First-principles data

formula  space group  case  theory  remark  result
Cu3Ti-type Cu3Sn  -  -  LDA  -  DOS within ~0.2 eV of EF 0.266 states/eV per atom
Al1 Sn3 Sr1  I4mm, no. 107  -  PBEsol  -  DOS within ~0.2 eV of EF 0.394 states/eV per atom; direction-averaged Drude plasma frequency 5.911 eV; in-plane Drude plasma frequency 7.096 eV; Drude plasma energy ħω_p along the c axis 2.031 eV; direction-averaged resistivity scaling figure of merit (ρ0λ) 14.87 10⁻¹⁶ Ω m²; basal-plane ρλ 10.60 10⁻¹⁶ Ω m²
SrMg2Ti2O7  Imm2  -3% uniaxial strain along [100], other dimensions held  r2SCAN  -  static dielectric constant κ 48.4
Cd1 Hg2 S4 Zn1  Cm, no. 8  uniaxially strained by -1.5% along [100], zero transverse strain  GW (G₀W₀@HSE06)  -  calculated Eg^dir 1.549 eV
MoSi2-type Au2Al  -  ε_[110] = +0.8%, uniaxial  HSE06  -  wavenumber of the lowest-lying optical phonon at the Brillouin zone centre (negative if imaginary) 83.30 cm⁻¹
ZrSi2-type hafnium disilicide  -  biaxially strained by +1.5% in the (010) plane  r2SCAN  -  wavenumber of the lowest-lying optical phonon at the Brillouin zone centre (negative if imaginary) 105.3 cm⁻¹
V2MnRu3  P4/mmm  -  PBEsol  not the ground state  a-axis length 2.988 Å; c-axis length 8.838 Å; mass density 9.683 g/cm^3; average nearest-neighbour interatomic distance 2.548 Å; average nearest-neighbor distance around Ru (CN = 14) 2.746 Å
Ag3Ga2  P-3m1  -  PBEsol  without LO-TO splitting  highest phonon wavenumber at q = 0 (without LO–TO splitting) 186 cm⁻¹